Simulation summary

Crystal & Symmetry & System & Theory & Remark & Result \\
\hline
Fe₂CoPt & P-6m2, No. 187 & - & EAM (force field) & - & bulk modulus 165 GPa \\
defect chalcopyrite HgGa2Se4 & I-4 & +3% uniaxial strain along [001] & DFT-r2SCAN & - & mean transverse strain -1.153 % \\
Ta₂W₉Mo & P-3m1, No. 164 & - & EAM (force field) & - & volume 16 Å³ per atom \\
W₁₈O₄₉ & P2/m, No. 10 & +1.5% biaxial strain in the (001) plane & DFT-HSE06 & doubtful: the cell isn't fully relaxed & density of states within about 0.4 eV of the Fermi level 0.160 states/eV per atom; energy relative to the unstrained cell 9.093 meV/atom; mean in-plane stress, positive in tension 7.339 GPa \\
Cu₂CdSnSeTe₃ & Cm, No. 8 & - & MACE-MPA-0 (machine-learned potential) & without LO-TO splitting & highest zone-center phonon frequency 186 cm⁻¹ \\
C8H4N2S2 & P21/c & at 1.5 GPa & HSE06+D3 & - & longest distance from H to its first shell of neighbours 1.081 Å; change in volume -9.870 % \\
C₆H₆BFO₂ & P2₁/c, No. 14 & +2% biaxial strain in the (010) plane & HSE06+D3 & - & mean electron effective mass 2.87 electron masses \\
Mn₄CuC₂As & P-6m2, No. 187 & on the lattice of Mn4AuC2As & DFT-HSE06 & doubtful: a control may not isolate what it is meant to, or may not be quite as described & density of states within about 0.2 eV of the Fermi level 0.327 states/eV per atom; spin polarisation near the Fermi level 36.62 %; largest spin moment on one atom 3.782 μB \\
Ni₁₀AlGaAs₂ & I4/mmm, No. 139 & - & BEEF-vdW & doubtful: the average over energy may be far from the value at the Fermi level itself, and can even change the other way & density of states within about 0.4 eV of the Fermi level 0.462 states/eV per atom \\
SrPtP6 & C2/m & - & PET-OMat-S (machine-learned potential) & - & shear modulus (Hill average) 23.91 GPa; Young's modulus (Hill average) 60.72 GPa; Poisson's ratio (Hill average) 0.270; longitudinal speed of sound in a polycrystal 4.180 km/s; transverse speed of sound in a polycrystal 2.346 km/s; elastic Debye temperature 275.8 K \\
HfTi₃O₈ & R-3m, No. 166 & - & DFT-r2SCAN & - & formation energy -3.2 eV per atom \\
IrNiFe₂Ag₃ & Cm, No. 8 & - & DFT-PBEsol & - & formation energy 0.3 eV per atom \\